First-principles data

formula  symmetry  theory  result
Ca6CuGa5  Cmmm  DFT (r2SCAN)  Im ε_inter at ħω = 3 eV 7.6; Im ε_inter at ħω = 5 eV 4.7
Ti3InO  Pm-3m  DFT (r2SCAN)  Im ε_inter at ħω = 3 eV 12; Im ε_inter at ħω = 5 eV 8.3
ZrRu3Al2  P4/mmm  DFT (r2SCAN)  Im ε_inter at ħω = 3 eV 18; Im ε_inter at ħω = 5 eV 10
LaAg5Al7  Imm2  DFT (r2SCAN)  Im ε_inter at ħω = 3 eV 17; Im ε_inter at ħω = 5 eV 4.7
Ho2In  P6_3/mmc  DFT (r2SCAN)  Im ε_inter at ħω = 3 eV 10; Im ε_inter at ħω = 5 eV 7.4
Y2Mg  Cmcm  DFT (r2SCAN)  Im ε_inter at ħω = 0.5 eV 61; Im ε_inter at ħω = 0.75 eV 35; Im ε_inter at ħω = 1 eV 26; Im ε_inter at ħω = 1.25 eV 22; Im ε_inter at ħω = 1.5 eV 19; Im ε_inter at ħω = 2 eV 21
Ca2AuGa4Al3  P-4m2  DFT (r2SCAN)  Im ε_inter at ħω = 3 eV 18; Im ε_inter at ħω = 5 eV 5.5
HfIrPdIn  F-43m  DFT (r2SCAN)  Im ε_inter at ħω = 3 eV 13; Im ε_inter at ħω = 5 eV 15
La2Rh3CuAs4  P-4m2  DFT (r2SCAN)  Im ε_inter at ħω = 3 eV 12; Im ε_inter at ħω = 5 eV 8.5
Sc4Ni2ZnGa  R-3m  DFT (r2SCAN)  Im ε_inter at ħω = 3 eV 12; Im ε_inter at ħω = 5 eV 7.9
Ti3In  Pm-3n  DFT (r2SCAN)  Im ε_inter at ħω = 0.5 eV 82; Im ε_inter at ħω = 0.75 eV 58; Im ε_inter at ħω = 1 eV 45; Im ε_inter at ħω = 1.25 eV 36; Im ε_inter at ħω = 1.5 eV 27; Im ε_inter at ħω = 2 eV 22
Sc5Ni4In  P4/mmm  DFT (r2SCAN)  Im ε_inter at ħω = 0.5 eV 49; Im ε_inter at ħω = 0.75 eV 22; Im ε_inter at ħω = 1 eV 16; Im ε_inter at ħω = 1.25 eV 12; Im ε_inter at ħω = 1.5 eV 8.3; Im ε_inter at ħω = 2 eV 8.2
LaMg2Ag3  P4/mmm  DFT (r2SCAN)  Im ε_inter at ħω = 0.5 eV 88; Im ε_inter at ħω = 0.75 eV 63; Im ε_inter at ħω = 1 eV 39; Im ε_inter at ħω = 1.25 eV 19; Im ε_inter at ħω = 1.5 eV 17; Im ε_inter at ħω = 2 eV 15
hcp holmium  -  DFT (r2SCAN)  Im ε_inter at ħω = 0.5 eV 26; Im ε_inter at ħω = 0.75 eV 24; Im ε_inter at ħω = 1 eV 25; Im ε_inter at ħω = 1.25 eV 24; Im ε_inter at ħω = 1.5 eV 22; Im ε_inter at ħω = 2 eV 19
PbAm2O2  I4/mmm  DFT (r2SCAN)  Im ε_inter at ħω = 3 eV 1.5; Im ε_inter at ħω = 5 eV 5.0
Sc2IrGa5  I4/mmm  DFT (r2SCAN)  Im ε_inter at ħω = 0.5 eV 73; Im ε_inter at ħω = 0.75 eV 50; Im ε_inter at ħω = 1 eV 35; Im ε_inter at ħω = 1.25 eV 24; Im ε_inter at ħω = 1.5 eV 25; Im ε_inter at ħω = 2 eV 24
Sr3Ni2Cu4P6  Immm  DFT (r2SCAN)  Im ε_inter at ħω = 3 eV 6.7; Im ε_inter at ħω = 5 eV 7.8
Ca2Ru2Ge2C  C2/m  DFT (r2SCAN)  Im ε_inter at ħω = 0.5 eV 23; Im ε_inter at ħω = 0.75 eV 20; Im ε_inter at ħω = 1 eV 17; Im ε_inter at ħω = 1.25 eV 18; Im ε_inter at ħω = 1.5 eV 15; Im ε_inter at ħω = 2 eV 13
Zr3Al2  P42/mnm  DFT (r2SCAN)  Im ε_inter at ħω = 3 eV 14; Im ε_inter at ħω = 5 eV 8.5
Ni2Be4Si  P6_3mc  DFT (r2SCAN)  Im ε_inter at ħω = 3 eV 17; Im ε_inter at ħω = 5 eV 13
Ti4ZnInN2  P-6m2  DFT (r2SCAN)  Im ε_inter at ħω = 3 eV 14; Im ε_inter at ħω = 5 eV 11
In4Se3S2  C2/m  r2SCAN+rVV10  Im ε_inter at ħω = 0.5 eV 17; Im ε_inter at ħω = 0.75 eV 14; Im ε_inter at ħω = 1 eV 8.6; Im ε_inter at ħω = 1.25 eV 8.2; Im ε_inter at ħω = 1.5 eV 3.9; Im ε_inter at ħω = 2 eV 1.9
Zr4AgAuC2  Amm2  DFT (r2SCAN)  Im ε_inter at ħω = 0.5 eV 55; Im ε_inter at ħω = 0.75 eV 34; Im ε_inter at ħω = 1 eV 29; Im ε_inter at ħω = 1.25 eV 21; Im ε_inter at ħω = 1.5 eV 20; Im ε_inter at ħω = 2 eV 18
Sr3Ca2Au  Immm  DFT (r2SCAN)  Im ε_inter at ħω = 0.5 eV 87; Im ε_inter at ħω = 0.75 eV 37; Im ε_inter at ħω = 1 eV 18; Im ε_inter at ħω = 1.25 eV 16; Im ε_inter at ħω = 1.5 eV 10; Im ε_inter at ħω = 2 eV 4.3